Simulation summary

compound & symmetry & system & method & remark & result \\
\hline
β-phase ZrF$_4$(100) with a single added ZrF$_4$ unit & - & reaction Zr* + F* + Htfac(g) → Zr(tfac)* + HF(g) (tfac = trifluoroacetylacetonate) at the added Zr atom (originally bonded to 6 F), surface unit cell of 1.54 nm² & HSE06-D3(BJ)//r²SCAN+rVV10 & not checked against measurements & energy change on ligand uptake -0.73 eV \\
Si(001)–SiO$_2$ interface subjected to a biaxial compression of 1.5% & - & Si dangling bond (backed by three O) (charge 0; spin moment 1 μB; 3.3 Å into the amorphous SiO2 from the interface; nearest its centre are Si at 0.0 Å, O at 1.6 Å and O at 1.6 Å) in a stack & PBEsol on HSE06 geometries & atoms' shifts narrowly missed their lab check; one small model of the interface & defect-induced initial-state Si 2p core-level shift for one atom 0.0 Å from the defect center 0.25 eV; defect-induced O 1s core-level binding energy shift (initial-state approximation, single atom at 1.6 Å from the defect centre, lower-valued of 2 groups there) 0.08 eV; initial-state ΔBE(O 1s) due to the defect (avg. of 2 atoms, higher ΔBE of 2 site types 1.6 Å from defect center) 0.15 eV; defect-induced ΔE$_B$(Si 2p) (initial state, averaged over 2 atoms 3.0 Å from the defect center) 0.03 eV; defect-induced initial-state Si 2p core-level shift for one atom 3.1 Å from the defect center 0.02 eV; defect-induced initial-state O 1s core-level shift for one atom 3.2 Å from the defect center 0.08 eV \\
alpha-alumina & R-3c & sulfur replacing oxygen, charge +1, spin 1/2, about C2 symmetry, nucleus: S with 4 Al at 2.13 to 2.28 Å, part of the defect and with the most spin & DD-PBE0 on HSE06 geometries & this charge is never the stable one; the isotropic part lacks core polarization & A$_{iso}$(³³S) 26.5 MHz; b(³³S) [A∥ = a + 2b] 74.8 MHz \\
NiCl$_2$* dissociation to NiCl* and Cl* on the Ni/Si-terminated NiSi(111) surface at a preadsorbed Ni coverage of 7.8 nm⁻² & - & 1.16 nm² surface supercell & optB88-vdW//rev-vdW-DF2 & the same calculation in rev-vdW-DF2 missed its lab check on clean surfaces' barriers; the barrier may be too high, as the path starts above the reactants' lowest state; the saddle has no imaginary mode on a rigid slab & E$_a$,rev (from separately adsorbed products) 0.41 eV; E$_{TS}$ relative to the gas-phase reactant -4.17 eV \\